DFT results

Crystal  System  Theory  Remark  Result
clean wurtzite ZnO(10-10)  surface O atom (bonded to 4 Zn; 0.2 Å below the adsorbate-free surface's top heavy atom) beside reacted SiH2I2 (split into H2ISi (on O and Zn) and I (on Zn)), surface concentration Γ = 0.75 nm⁻²  r²SCAN ΔSCF on r²SCAN+rVV10 geometries  its lab check passed, but had no case like this; other products may be lower  O 1s BE (vs. E_vac of the adsorbate-free surface, one-point calibration to experiment) 534.95 eV; O 1s CLS relative to the substrate component -0.52 eV; O 1s core-level shift excluding final-state screening, relative to the same line of the substrate -0.58 eV; final-state term of ΔEB(O 1s) relative to the substrate peak 0.06 eV
amorphous HfO2 with 6.7 OH groups/nm²  surface O atom (bonded to H and Hf, and to Si of the adsorbate; donating an H bond to Cl; 0.1 Å below the adsorbate-free surface's top heavy atom; one of 2 alike) beside intact adsorbed Si2Cl6, surface concentration Γ = 0.84 nm⁻²  r²SCAN ΔSCF on r²SCAN+rVV10 geometries  its lab check passed, but had no case like this; one small patch, and a learned potential made the glass; at best metastable, as a reacted form is lower  O 1s BE (vs. E_vac of the adsorbate-free surface, one-point calibration to experiment) 536.75 eV; O 1s CLS relative to the substrate component 2.41 eV; O 1s core-level shift excluding final-state screening, relative to the same line of the substrate 1.34 eV; final-state term of ΔEB(O 1s) relative to the substrate peak 1.07 eV
hydroxylated α-cristobalite SiO2(101) (single silanols, 4.9 OH/nm²)  O atom (in C3H7O2V; bonded to C and V; accepting an H bond from O) of the adsorbed product of the step O-VO(OiPr)2* + H → O-VO(OiPr)* + iPrOH (earlier: VO(OiPr)3 binds at O-H and loses OiPr as iPrOH), surface concentration Γ = 0.61 nm⁻²  HSE06 ΔSCF on r²SCAN+rVV10 geometries  its lab check passed, but had no case like this; the product may have lower forms  O 1s BE (vs. E_vac of the adsorbate-free surface, one-point calibration to experiment) 536.44 eV; O 1s CLS relative to the substrate component -1.51 eV
hydroxylated α-Al2O3(0001) surface with 15.3 bridging OH groups per nm²  surface O atom (bonded to 2 Al, and to Al of the adsorbate; level with the adsorbate-free surface's top heavy atom) beside the adsorbed product of the step O-AlMeCl* + O3 → O-AlCl(OOOMe)* (earlier: AlMe2Cl monomer binds at O-H and loses Me as CH4), surface concentration Γ = 0.73 nm⁻²  HSE06 ΔSCF on r²SCAN+rVV10 geometries  its lab check passed, but had no case like this; the product may have lower forms  O 1s BE (vs. E_vac of the adsorbate-free surface, one-point calibration to experiment) 534.01 eV; O 1s CLS relative to the substrate component -0.14 eV